r²SCAN + dilute-defect thermodynamics with r²SCAN vibrations gives Co vacancy in CoSi in P213 (remark: this method missed its lab check on diffusion in compounds; the vibrations' electronic state is unsure) a log10 of the equilibrium defect site fraction (per lattice site) at 400 °C, on-stoichiometry of -7.7, a log10 of the equilibrium defect concentration per lattice site at 400 °C with 0.2 at.% excess Co of -10.3 and a log10 of the equilibrium defect concentration per lattice site at 400 °C with 0.2 at.% excess Si of -2.4.
PBEsol + dilute-defect thermodynamics with r²SCAN vibrations gives interstitial W in W5Si3 in I4/mcm (in an open site, not as a dumbbell, lowest such form found) (remark: not checked against measurements) a log10 of the equilibrium defect site fraction (per lattice site) at 400 °C, on-stoichiometry of -40.5, a log10 of the equilibrium defect concentration per lattice site at 400 °C with 0.2 at.% excess Si of -42.7 and a log10 of the equilibrium defect concentration per lattice site at 400 °C with 0.2 at.% excess W of -39.4.
r²SCAN + dilute-defect thermodynamics with r²SCAN vibrations predicts that a Si antisite on the vanadium site in VSi₂ in P6₂22, #180 (remark: not checked against measurements) has a log10 of the equilibrium defect site fraction (per lattice site) at 400 °C, on-stoichiometry of -23.7, a log10 of the equilibrium defect concentration per lattice site at 400 °C with 0.2 at.% excess Si of -5.6 and a log10 of the equilibrium defect concentration per lattice site at 400 °C with 0.2 at.% excess V of -35.8.
RPBE + dilute-defect thermodynamics with r²SCAN vibrations predicts that interstitial Al in CuAl2 in I4/mcm (in an open site, not as a dumbbell, lowest such form found) (remark: not checked against measurements) has a log10 of the equilibrium defect site fraction (per lattice site) at 400 °C, on-stoichiometry of -11.7, a log10 of the equilibrium defect concentration per lattice site at 400 °C with 0.2 at.% excess Al of -11.3 and a log10 of the equilibrium defect concentration per lattice site at 400 °C with 0.2 at.% excess Cu of -12.1.
RPBE + dilute-defect thermodynamics with r²SCAN vibrations gives interstitial Al in Re2Al in I4/mmm (Al-Re dumbbell on Re's site, oriented about ⟨01-1⟩) (remark: not checked against measurements) a log10 of the equilibrium defect site fraction (per lattice site) at 400 °C, on-stoichiometry of -50.3, a log10 of the equilibrium defect concentration per lattice site at 400 °C with 0.2 at.% excess Al of -45.8 and a log10 of the equilibrium defect concentration per lattice site at 400 °C with 0.2 at.% excess Re of -54.9.
RPBE + dilute-defect thermodynamics with r²SCAN vibrations gives the Li self-interstitial in Al₃Li in Pm3̄m, #221 (Li-Li dumbbell on the Li site, approximately along ⟨001⟩) (remark: not checked against measurements) a log10 of the equilibrium defect site fraction (per lattice site) at 400 °C, on-stoichiometry of -13.1, a log10 of the equilibrium defect concentration per lattice site at 400 °C with 0.2 at.% excess Al of -13.2 and a log10 of the equilibrium defect concentration per lattice site at 400 °C with 0.2 at.% excess Li of -13.1.
RPBE + dilute-defect thermodynamics with r²SCAN vibrations gives Mo vacancy in Mo in Im-3m (remark: the same calculation in r2SCAN missed its lab check on diffusion in compounds, but not in pure metals) a log10 of the equilibrium defect site fraction at 400 °C (per lattice site) of -20.6.
RPBE + dilute-defect thermodynamics with r²SCAN vibrations gives Ca vacancy in CaSi in Cmcm (remark: the same calculation in r2SCAN missed its lab check on diffusion in compounds) a log10 of the equilibrium defect site fraction (per lattice site) at 400 °C, on-stoichiometry of -8.7, a log10 of the equilibrium defect concentration per lattice site at 400 °C with 0.2 at.% excess Ca of -15.0 and a log10 of the equilibrium defect concentration per lattice site at 400 °C with 0.2 at.% excess Si of -3.5.
PBEsol + dilute-defect thermodynamics with r²SCAN vibrations predicts that an Al vacancy in Pt₂Al₃ in P3̄m1, #164 (mult. 1, site sym. -3m.) (remark: the same calculation in r2SCAN missed its lab check on diffusion in compounds) has a log10 of the equilibrium defect site fraction (per lattice site) at 400 °C, on-stoichiometry of -14.3, a log10 of the equilibrium defect concentration per lattice site at 400 °C with 0.2 at.% excess Al of -18.0 and a log10 of the equilibrium defect concentration per lattice site at 400 °C with 0.2 at.% excess Pt of -10.1.
r²SCAN + dilute-defect thermodynamics with r²SCAN vibrations predicts that a Ru antisite on the Al site in RuAl in Pm3̄m, #221 (remark: not checked against measurements; uses lower magnetic states in which it wasn't relaxed) has a log10 of the equilibrium defect site fraction (per lattice site) at 400 °C, on-stoichiometry of -6.7, a log10 of the equilibrium defect concentration per lattice site at 400 °C with 0.2 at.% excess Al of -10.6 and a log10 of the equilibrium defect concentration per lattice site at 400 °C with 0.2 at.% excess Ru of -2.7.
RPBE + dilute-defect thermodynamics with r²SCAN vibrations gives Hf vacancy in HfSi in Pnma (remark: the same calculation in r2SCAN missed its lab check on diffusion in compounds) a log10 of the equilibrium defect site fraction (per lattice site) at 400 °C, on-stoichiometry of -14.5, a log10 of the equilibrium defect concentration per lattice site at 400 °C with 0.2 at.% excess Hf of -26.5 and a log10 of the equilibrium defect concentration per lattice site at 400 °C with 0.2 at.% excess Si of -6.0.
RPBE + dilute-defect thermodynamics with r²SCAN vibrations gives a Ni antisite on the Al site in Ni₂Al₃ in P3̄m1, #164 (mult. 2, site sym. 3m.) (remark: not checked against measurements) a log10 of the equilibrium defect site fraction (per lattice site) at 400 °C, on-stoichiometry of -15.9, a log10 of the equilibrium defect concentration per lattice site at 400 °C with 0.2 at.% excess Al of -17.4 and a log10 of the equilibrium defect concentration per lattice site at 400 °C with 0.2 at.% excess Ni of -13.5.